Computed values

Q: What does PET-OMat-S+D3(BJ) (machine-learned potential) give for tetragonal As₂S₂Te (I4₁md)?
A: The atomic volume is 24.7 Å³/atom.

Q: What does HSE06@PBE give for a (11-20)-oriented trigonal cesium hexafluorostannate surface (P-3m1) (film thickness 12.6 Å)?
A: The calculated lowest direct band-gap energy E_dir is 7.550 eV.

Task: estimate the PBE0 result for arsenic incorporated on the carbon sublattice (AsC) in 3C-germanium carbide (site fraction 1/16).
Answer: calculated largest spacing between adjacent energy levels near the Fermi level 1.610 eV and calculated energy gap between occupied and unoccupied states 0.000 eV

Q: What does GGA-PBEsol give for the (0001) surface of Fe2S3 (R-3c) (4.6 Å film) (remark: doubtful)?
A: The E_surf is 1.09 J/m^2.

Q: What does GGA-PBEsol give for lead incorporated on the gold sublattice (PbAu) (site 1 of 2) in orthorhombic Cs₄AgAu₃O₄ (Fmm2) (site fraction 1/9)?
A: The substitutional energy is 0.71 eV.

Task: estimate the GGA-PBEsol result for iron incorporated on the molybdenum sublattice (FeMo) in monoclinic ordered W₀.₅Mo₀.₅Si₂ (C2/m) (x_Fe = 16.7%).
Answer: a-axis length 8.415 Å, unit-cell edge length b 3.190 Å, unit cell dimension c 6.378 Å, mean dopant–neighbour distance over the 10 closest atoms 2.568 Å and change in average atomic volume -0.805 %

Q: What does PET-OMat-S (machine-learned potential) give for cubic VCoSi (F-43m)?
A: The polycrystalline longitudinal sound velocity is 7.436 km s⁻¹, the transverse sound velocity vt of the polycrystalline aggregate is 4.082 km s⁻¹ and the Debye temperature ΘD from the average sound velocity is 572.2 K.

Task: estimate the GGA-PBEsol result for the (010) surface of SnGeSb2Te5 (Cm) (12.2 Å film).
Answer: E_surf 0.23 J/m^2